{"formula": "ZrAl2Si", "sg": "I4/mmm", "case": "(100) surface, 3.8 Å film", "xc": "r2SCAN meta-GGA", "work function Φ [eV]": 4.43}
{"formula": "Fe₂CoPt₃", "sg": "P2/m", "xc": "r2SCAN+rVV10", "magnetic moment [μB per atom]": 1.62}
{"formula": "SrLa₂Rh₉", "sg": "R-3m", "xc": "SG4", "near-Fermi-level density of states (DOS, window half-width ≈ 0.4 eV) [states/eV per atom]": 1.077}
{"formula": "SiS₂(010) slab", "sg": "Pna2₁", "case": "11.6 Å film", "xc": "PET-OMAD-S (machine-learned potential)", "γ_surf [J m-2]": 0.65}
{"formula": "H2P2ZrO6", "case": "N substituting for O in a sheet, 1 in 18", "xc": "HSE06 hybrid DFT", "substitution energy E_sub [eV]": 5.32}
{"formula": "hexagonal TiB₂", "case": "Ir_{Ti} center, 1 in 8", "xc": "r2SCAN meta-GGA", "substitution energy E_sub [eV]": 4.86}
{"formula": "CaPdF5", "sg": "C2/c", "case": "O substituting for F (site 1 of 3), 3.33% O", "xc": "r2SCAN meta-GGA", "remark": "doubtful: a missing or small moment may come from starting with too little spin, or none", "total spin magnetic moment of the cell [Bohr magnetons]": 1, "max. atomic spin moment m_s [Bohr magnetons]": 0.302}
{"formula": "CuHfP2", "sg": "P4/nmm", "case": "(101) surface, 9.9 Å film", "xc": "r2SCAN meta-GGA", "mean nearest-neighbour distance [Å]": 2.446, "slab thickness between the outermost nuclei [Å]": 9.268, "shortest interatomic distance [Å]": 2.332}
{"formula": "CaInB2O6", "sg": "R-3", "xc": "HSE06 hybrid DFT", "near-Fermi-level density of states (DOS, window half-width ≈ 0.4 eV) [states/eV per atom]": 0.334}
{"formula": "NbNi₄P₂(001) slab", "sg": "P4₂/mnm", "case": "8.8 Å film", "xc": "DFT (PBEsol)", "near-Fermi-level density of states (DOS, window half-width ≈ 0.2 eV) [states/eV per atom]": 0.787}
{"formula": "Sc₆BSe₅", "sg": "C2/m", "xc": "DFT-LDA", "near-Fermi-level density of states (DOS, window half-width ≈ 0.4 eV) [states/eV per atom]": 0.450}
{"formula": "Rb₂MoCl₄Br₂", "sg": "I4/mmm", "xc": "PET-OMat-S (machine-learned potential)", "compression modulus [GPa]": 10}
{"formula": "BaPdRhGe₂", "sg": "I-4m2", "case": "Hᵢ⁰ center, 25-atom cell", "xc": "rev-vdW-DF2", "near-Fermi-level density of states (DOS, window half-width ≈ 0.4 eV) [states/eV per atom]": 0.576}
{"formula": "IrPt", "sg": "P4/nmm", "case": "(100) surface, 5.5 Å film", "xc": "r2SCAN meta-GGA", "work function Φ [eV]": 5.59}
{"formula": "BaSrPd₂Zn₂", "sg": "P-3m1", "case": "Sr_{Ba}⁰ center, 24-atom cell, from the pure elements", "xc": "DFT (PBEsol)", "formation energy [eV]": -0.08}
{"formula": "Ge₅Si₂C₉", "sg": "P1", "case": "Sb_{Ge} center (site 2 of 5), 1 in 15", "xc": "vdW-DF3-opt1", "remark": "doubtful: it includes the strain energy of another functional's geometry", "substitution energy E_sub [eV]": 1.49}